First-principles data

[BEEF-vdW] LaSc2Ga2 (I4/mmm): density of states within about 0.4 eV of the Fermi level = 1.079 states/eV per atom
[LAK] MgTl2SiSe4 (I-42m), (100) slab, 4.0 Å thick: electron affinity = 4.56 eV